Calculated properties

| crystal | system | functional | harmonic wavenumber (64-site cell, one k-point) [cm-1] |
|---|---|---|---|
| Si | interstitial nitrogen atom (N(i)), charge -1, C2 symmetry, local vibrational mode: the 2nd highest of 2 | PBEsol at r2SCAN's lattice | 663 |